otherwise H-covered Si(001)-2×1, calculated in a cell of four dimers, reaction Cl* + H* → HCl(g) (recombinative desorption) at the two atoms of one dimer (Si-Cl and Si-H), 1.18 nm² slab cell
functional: RPBE//r²SCAN+rVV10
remark: not checked against measurements
E_rxn to fully separated products: 2.50 eV

amorphous SiO2 surface bearing 4.1 OH groups per nm², reaction O-H* + RuCpEt(CO)2 → O-RuEt(CO)2* + CpH (RuCpEt(CO)2 = dicarbonyl(cyclopentadienyl)(ethyl)ruthenium), lateral cell area: 1.45 nm²
functional: optB88-vdW//r²SCAN+rVV10
remark: not checked against measurements; one patch of a glass that a learned potential made; the reference surface relaxed to a lower form; the slab has a lower form
reaction energy before product desorption, relative to the separated reactants: -0.18 eV
reaction energy including product desorption, relative to the separated reactants: 0.72 eV
annealed-surface reaction energy, separated reactants to separated products: 0.57 eV
byproduct desorption energy, E_des: 0.90 eV

acac* + NH3* → Hacac* + NH2* on Mo(321), Hacac: acetylacetone (enol), acac: acetylacetonate
functional: rev-vdW-DF2
remark: not checked against measurements
reaction energy for separately adsorbed reactants and products: -0.03 eV

the reaction H2O* + O* → 2 OH* on Al-terminated θ-CuAl2(001)
functional: rev-vdW-DF2
remark: not checked against measurements
reaction energy for separately adsorbed reactants and products: -0.28 eV

reaction SiHN(CH3)2* → N(CH3)2* + SiH* on Si-terminated MnP-type RhSi(011) (axes b < a < c)
functional: rev-vdW-DF2
remark: not checked against measurements
reaction energy for separately adsorbed reactants and products: 0.56 eV

reaction H2O2* + Cl* → OOH* + HCl* on the Ir(111) surface
functional: rev-vdW-DF2
remark: not checked against measurements
reaction energy for separately adsorbed reactants and products: 1.13 eV

Ru(0001) (clean surface), reaction Hf(OiPr)4 → C12H27HfO4* + H* (by C-H scission; Hf(OiPr)4 = tetraisopropoxohafnium) at a full inhibitor layer of butanethiol (bound by BuSH → C4H9S* + ½ H2; 5.7 per nm²), less one molecule per cell,, lateral cell area: 1.57 nm²
functional: rev-vdW-DF2//r²SCAN+rVV10
remark: not checked against measurements
reaction energy before product desorption, relative to the separated reactants: 0.15 eV

reaction Ti(C6H6)2* → Ti(C6H6)* + C6H6* on Si-terminated C54-TiSi2(111) precovered with 17.6 Si per nm², simulation cell of 1.82 nm² in the surface plane
functional: optB88-vdW//rev-vdW-DF2
remark: this method puts whole depositions too far uphill; the surface itself rearranges; the layer rearranges into a lower form than its reference; an adsorbed state may be short-lived; the layer is metastable
reaction energy for separately adsorbed reactants and products: -1.44 eV